- dissociation of adsorbed BH3 into adsorbed BH2 and H on F-precovered Mo(110) (10.7 F atoms per nm²), 1.12 nm² cell: harmonic transition-state theory on r2SCAN+rVV10//rev-vdW-DF2 (remark: the same calculation in rev-vdW-DF2 missed its lab check on clean surfaces' barriers; the layer rearranges into a higher form than its reference, and a lower one may exist; the layer has a lower arrangement that the search missed) base-10 logarithm of the forward reaction rate constant in s⁻¹ at 200 °C 12.4, base-10 logarithm of the forward reaction rate constant in s⁻¹ at 300 °C 12.6, base-10 logarithm of the forward reaction rate constant in s⁻¹ at 400 °C 12.7, log10 kb (s⁻¹ per site, unit coverages) at 300 °C 8.9
- the reaction H2* + O* → OH* + H* on Si-terminated tetragonal MoSi2(112): harmonic transition-state theory on optB88-vdW//rev-vdW-DF2 (remark: the same calculation in rev-vdW-DF2 missed its lab check on barriers; the surface itself rearranges) log10(kf/s⁻¹) at 200 °C, per site at unit coverages 0.9, log10(kf/s⁻¹) at 300 °C, per site at unit coverages 2.4, log10(kf/s⁻¹) at 400 °C, per site at unit coverages 3.4, log10 kb (s⁻¹ per site, unit coverages) at 300 °C -1.5